compound & space group & case & method & result \\
\hline
tetragonal Zr$_{2}$FeIr$_{5}$B$_{2}$ & #127 & - & PBE & lattice constant a 9.180 angstrom; c lattice constant 3.285 angstrom \\
tetragonal RhNiCu & #107 & -1% biaxial strain in the (001) plane & PBE & lattice constant a 2.623 angstrom; c lattice constant 10.84 angstrom; mass density 10.03 g/cm^3; average nearest-neighbor distance 2.548 angstrom; minimum first-shell coordination distance d$_{min}$ of Rh 2.563 angstrom; distance from Rh to its farthest first-shell neighbor 2.667 angstrom \\
rhombohedral LaYLuScO$_{6}$ & #146 & - & r²SCAN & lattice constant a 5.679 angstrom; c lattice constant 17.07 angstrom; mass density 5.681 g/cm^3; average nearest-neighbor distance 2.176 angstrom \\
W2Co2CuAl3 & Pmmm & -1.5% biaxial strain in the (100) plane & PBE & lattice constant a 3.717 angstrom; b-axis lattice constant 3.942 angstrom; c lattice constant 7.280 angstrom; mass density 9.809 g/cm^3; average nearest-neighbor distance 2.583 angstrom; minimum first-shell coordination distance d$_{min}$ of W 2.581 angstrom \\